DFT results

We ran r2SCAN+rVV10, under hydrostatic pressure on orthorhombic Cs2Te3 in Cmc21 and found that its B (hydrostatic compression) is 14 GPa.